At the r2SCAN meta-GGA level, glassy Co$_{0.68}$Fe$_{0.18}$Sc$_{0.05}$B$_{0.09}$ (remark: a learned potential made the glass; this method failed its lab check) shows a vibrational thermal conductivity at 300 K of 0.91 W/(m K). At the r2SCAN meta-GGA level, amorphous FeSiBP (atomic ratio Fe:Si:B:P = 67:10:5:18) (remark: a learned potential made the glass; this method failed its lab check) shows a vibrational thermal conductivity at 300 K of 0.82 W/(m K). At the r2SCAN meta-GGA level, glassy Ni–P (75 at.% Ni and 25 at.% P) (remark: a learned potential made the glass; this method failed its lab check) shows a vibrational thermal conductivity at 300 K of 0.83 W/(m K). At the r2SCAN meta-GGA level, glassy Co$_{0.62}$Ni$_{0.05}$B$_{0.33}$ (remark: a learned potential made the glass; this method failed its lab check) shows a vibrational thermal conductivity at 300 K of 0.91 W/(m K). According to r2SCAN meta-GGA, glassy Co$_{0.69}$B$_{0.31}$ (remark: a learned potential made the glass; this method failed its lab check) has a vibrational thermal conductivity at 300 K of 0.92 W/(m K). According to r2SCAN meta-GGA, amorphous Co73B21Mo6 (remark: a learned potential made the glass; this method failed its lab check) has a vibrational thermal conductivity at 300 K of 0.94 W/(m K). According to r2SCAN meta-GGA, glassy Co$_{0.53}$Fe$_{0.27}$Si$_{0.08}$B$_{0.12}$ (remark: a learned potential made the glass; this method failed its lab check) has a vibrational thermal conductivity at 300 K of 0.96 W/(m K). At the r2SCAN meta-GGA level, glassy Ni$_{0.88}$P$_{0.12}$ (remark: a learned potential made the glass; some cells are partly ordered; this method failed its lab check) shows a vibrational thermal conductivity at 300 K of 0.98 W/(m K). According to r2SCAN meta-GGA, glassy Co$_{0.77}$Ta$_{0.15}$Cr$_{0.08}$ (remark: a learned potential made the glass; some cells are partly ordered; this method failed its lab check) has a vibrational thermal conductivity at 300 K of 0.72 W/(m K). At the r2SCAN meta-GGA level, glassy Fe$_{0.5}$Co$_{0.38}$B$_{0.12}$ (remark: a learned potential made the glass; this method failed its lab check) shows a vibrational thermal conductivity at 300 K of 0.97 W/(m K). According to r2SCAN meta-GGA, glassy Co$_{0.64}$Ta$_{0.1}$B$_{0.26}$ (remark: a learned potential made the glass; this method failed its lab check) has a vibrational thermal conductivity at 300 K of 0.67 W/(m K). At the r2SCAN meta-GGA level, glassy Fe$_{0.61}$Co$_{0.19}$W$_{0.05}$B$_{0.15}$ (remark: a learned potential made the glass; this method failed its lab check) shows a vibrational thermal conductivity at 300 K of 0.86 W/(m K). According to r2SCAN meta-GGA, glassy Co–Fe–Si (50 at.% Co, 25 at.% Fe and 25 at.% Si) (remark: a learned potential made the glass; some cells are partly ordered; this method failed its lab check) has a vibrational thermal conductivity at 300 K of 0.88 W/(m K). At the r2SCAN meta-GGA level, glassy Co$_{0.7}$Hf$_{0.18}$Fe$_{0.12}$ (remark: a learned potential made the glass; this method failed its lab check) shows a vibrational thermal conductivity at 300 K of 0.62 W/(m K). According to r2SCAN meta-GGA, amorphous Fe79B16C5 (remark: a learned potential made the glass; this method failed its lab check) has a vibrational thermal conductivity at 300 K of 0.92 W/(m K). According to r2SCAN meta-GGA, glassy Ni$_{0.59}$Fe$_{0.17}$Co$_{0.06}$P$_{0.18}$ (remark: a learned potential made the glass; this method failed its lab check) has a vibrational thermal conductivity at 300 K of 0.88 W/(m K). According to r2SCAN meta-GGA, glassy Fe$_{0.83}$B$_{0.12}$P$_{0.05}$ (remark: a learned potential made the glass; this method failed its lab check) has a vibrational thermal conductivity at 300 K of 0.93 W/(m K). At the r2SCAN meta-GGA level, glassy Co$_{0.54}$Fe$_{0.31}$Hf$_{0.15}$ (remark: a learned potential made the glass; some cells are partly ordered; this method failed its lab check) shows a vibrational thermal conductivity at 300 K of 0.67 W/(m K). According to r2SCAN meta-GGA, glassy Ni–Si (80 at.% Ni and 20 at.% Si) (remark: a learned potential made the glass; some cells are partly ordered; this method failed its lab check) has a vibrational thermal conductivity at 300 K of 0.94 W/(m K). At the r2SCAN meta-GGA level, amorphous Fe66Nb20B14 (remark: a learned potential made the glass; this method failed its lab check) shows a vibrational thermal conductivity at 300 K of 0.79 W/(m K). At the r2SCAN meta-GGA level, glassy Co$_{0.74}$Ga$_{0.05}$P$_{0.21}$ (remark: a learned potential made the glass; this method failed its lab check) shows a vibrational thermal conductivity at 300 K of 0.82 W/(m K). According to r2SCAN meta-GGA, glassy Ni$_{0.36}$Fe$_{0.33}$Si$_{0.17}$B$_{0.14}$ (remark: a learned potential made the glass; this method failed its lab check) has a vibrational thermal conductivity at 300 K of 0.85 W/(m K). At the r2SCAN meta-GGA level, glassy Fe$_{0.53}$Co$_{0.31}$B$_{0.16}$ (remark: a learned potential made the glass; this method failed its lab check) shows a vibrational thermal conductivity at 300 K of 0.98 W/(m K). According to r2SCAN meta-GGA, glassy Co$_{0.71}$Ta$_{0.18}$P$_{0.11}$ (remark: a learned potential made the glass; this method failed its lab check) has a vibrational thermal conductivity at 300 K of 0.64 W/(m K).